DFT results

At the r2SCAN+rVV10 level, a single Ag adatom on monolayer h-BN under 1.5% of biaxial tension shows a distance to the nearest B atom (at the easiest hop's saddle) of 2.73 Å, a height above the clean surface's outermost atom (at the easiest hop's saddle) of 2.71 Å, a Bader charge (at the easiest hop's saddle) of 0.01 e and a magnitude of its Hirshfeld spin moment (at the easiest hop's saddle) of 0.84 μB.